DFT results

Calculations on an intermediate of the gas-phase insertion ZrCl4 + SiF2 → Zr(SiClF2)Cl3 (singlet, with both the old and the new bonds) with ωB97X-D3(BJ) yield a distance between the Zr and Cl atoms whose bond is broken in the reaction of 2.64 Å, a Zr–Cl Mayer BO (bond cleaved in the reaction) of 0.48, a separation of the zirconium and silicon atoms between which the reaction forms a bond of 3.02 Å, a Mayer bond order of the Zr–Si bond formed in the reaction of 0.05, a separation of the silicon and chlorine atoms between which the reaction forms a bond of 2.28 Å and a Mayer bond order of the Si–Cl bond formed in the reaction of 0.76.
Calculations on w-GaN:La with La at 4.17% of cation sites (0 GPa, one Ga46La2N48 quasirandom supercell, spatially uniform +P to −P switching through P6_3/mmc) with DFT (r2SCAN) (remark: not checked against measurements) yield a transition-state energy for polarization switching, relative to the initial polar state of 473.1 meV per formula unit, a reaction energy of polarization switching, E_final − E_initial, without dopant rearrangement of 0.0 meV per formula unit and a half of the polarisation reversal 2P_s along the c-axis of 130.3 μC/cm².
With harmonic transition-state theory on optB88-vdW//rev-vdW-DF2, we obtain for the reaction cyclo[C(CC)CCH(O)CCHCH]* → cyclo[CCCH(O)CCHCH]* + C2* on Mo(111) (remark: the same calculation in rev-vdW-DF2 missed its lab check on barriers; the saddle has no imaginary mode on a rigid slab; the barrier may be too low, as DFT didn't follow the whole path) a log10 of the forward rate constant in s⁻¹ at 200 °C of 3.6, a log10 of the forward rate constant in s⁻¹ at 300 °C of 5.3, a log10 of the forward rate constant in s⁻¹ at 400 °C of 6.4 and a log10 of the site-normalized backward rate constant in s⁻¹ at unit coverages, 300 °C of 4.9.
Calculations on the gas-phase dissociative ionization e⁻ + Pd(allyl)(OH) → Pd(allyl) + OH⁺ + 2 e⁻ with ωB97M-V//ωB97X-D3(BJ) (remark: not checked against measurements; unsure, as CCSD(T) disagrees) yield a thermochemical onset at 0 K of 16.20 eV.
With r2SCAN+rVV10, we obtain for layered hexagonal (held flat) AlN with Gd on 8.33% of the cation sites (clamped to the wurtzite phase's (0001) plane at +1% biaxial strain, one quasi-random Al44Gd4N48 cell) a cell volume normalised by the number of cation sites of 19.95 Å³, an axial ratio c/a of 1.405 and an average biaxial film stress σf (compressive negative) of -23.2 GPa.
With DD-PBE0 on r2SCAN+rVV10 geometries, we obtain for TiO2 anatase (biaxially strained (001) film, ε = +1%, space group I41/amd) (remark: not checked against measurements) a computed band gap of 3.39 eV.
Calculations on Hf on Si's site in Si2ON2 [Cmc21] with DD-RSH-CAM (remark: a charge may not be stable; the carriers may be the host's own) yield a minimum stable charge state of -3 e.
Calculations on a germanium vacancy close to the interface between SiO2 and Si0.75Ge0.25(001) strained to the Si lattice constant (2.1 Å from interface 1 on the Si0.75Ge0.25 side, at a site with 1 Ge and 3 Si nearest neighbours) with HISS (remark: one site in one model; shallow levels aren't counted; the defect moves or rebonds away from this site; includes a wider rearrangement of the stack; a lower state of another sort isn't counted) yield a stable defect charge at EF − EV = 0, with EV that of Si0.75Ge0.25 of 0.00 e and a most stable defect charge when the Fermi energy is at the bottom of the Si0.75Ge0.25 conduction band of -2 e.
Calculations on atomic chlorine adsorbed as a layer on Al/Sc-terminated Al3Sc(111) (1.16 nm² surface supercell) with rev-vdW-DF2 yield a work function at an adsorbate density of 0.9 nm⁻² of 4.53 eV, a mean Bader charge per adsorbate at 0.9 per nm² of -0.81 e, a work function at an adsorbate density of 3.4 nm⁻² of 4.78 eV, a mean Bader charge per adsorbate at 3.4 per nm² of -0.81 e, a work function at an adsorbate density of 5.2 nm⁻² of 4.97 eV and a mean Bader charge per adsorbate at 5.2 per nm² of -0.79 e.
Calculations on the gas-phase dissociation WCl5(OH)⁻ → WCl5⁻ + OH with ωB97M-V//ωB97X-D3(BJ) (remark: not checked against measurements; far from the other functionals) yield a dissociation energy at 0 K of 3.31 eV.
With r2SCAN+rVV10//rev-vdW-DF2, we obtain for solid-state Si2Br6 (molecular solid, C2/m, 1 f.u. per primitive cell) (remark: the same calculation in rev-vdW-DF2 missed its lab check on differences between like compounds) an electronic sublimation energy (no vibrational corrections) of 82.7 kJ mol⁻¹ and an enthalpy of sublimation at 298 K of 77.7 kJ mol⁻¹.
With B2GP-PLYP-D3(BJ)//ωB97X-D3(BJ), we obtain for gaseous ZrMe2⁻ (doublet, anion of: dimethylzirconium) (remark: spin-contaminated) a relative electronic energy of the quartet state (doublet = 0) of 0.46 eV.